First-principles data

Task: estimate the HSE06 result for Bi on Y's site in cubic Y2O3 [Ia-3] (charge +1, spin 1/2, on the Y site with 6 O at a mean 2.28 Å, about S6 symmetry, nucleus: Y with 6 O at 2.24 to 2.33 Å, 4.03 Å from the atom with the most spin, mean of 6 alike) (remark: this charge is never the stable one; the isotropic part lacks core polarization).
Answer: isotropic hyperfine constant a of yttrium-89 -1.15 MHz and anisotropic ⁸⁹Y hyperfine parameter b (A∥ = a + 2b) -0.33 MHz

Task: estimate the r2SCAN on HSE06 geometries result for a complex of H in an interstitial position and substitutional Y on the Al site in aluminium nitride (charge 0, spin 1/2, about Cs symmetry, nucleus: Y with 1 H at 2.15 Å and 5 N at 2.16 to 2.90 Å, part of the defect, 2.15 Å from the atom with the most spin) (remark: this charge is never the stable one; the isotropic part lacks core polarization).
Answer: isotropic hyperfine constant a of yttrium-89 3.67 MHz and anisotropic ⁸⁹Y hyperfine parameter b (A∥ = a + 2b) -6.52 MHz

Task: estimate the r2SCAN on HSE06 geometries result for a complex of substitutional Zr on the Al site and substitutional Y on the Al site in α-aluminum(III) oxide (charge 0, spin 1/2, about C3 symmetry, nucleus: Y with 6 O at 2.08 to 2.28 Å, part of the defect, 2.86 Å from the atom with the most spin) (remark: hardly checked against measurements for such a metal; the isotropic part lacks core polarization).
Answer: isotropic hyperfine constant a of yttrium-89 -5.32 MHz and anisotropic ⁸⁹Y hyperfine parameter b (A∥ = a + 2b) -0.80 MHz

Q: What does HSE06 give for a complex of substitutional Y on the Ge site and substitutional F on the O site in α-quartz germanium(IV) oxide (charge +1, spin 1/2, about C1 symmetry, nucleus: Y with 5 O at 2.00 to 2.76 Å and 1 F at 2.19 Å, part of the defect, 2.63 Å from the atom with the most spin) (remark: the isotropic part lacks core polarization)?
A: The isotropic hyperfine constant a of yttrium-89 is 2.90 MHz and the anisotropic ⁸⁹Y hyperfine parameter b (A∥ = a + 2b) is 0.04 MHz.

Task: estimate the HSE06 result for substitutional Y on the Sn site in rutile tin(IV) oxide (charge 0, spin 1/2, about Cs symmetry, nucleus: Y with 6 O at 2.13 to 2.38 Å, part of the defect, 2.38 Å from the atom with the most spin) (remark: the isotropic part lacks core polarization).
Answer: isotropic hyperfine constant a of yttrium-89 4.32 MHz and anisotropic ⁸⁹Y hyperfine parameter b (A∥ = a + 2b) 0.20 MHz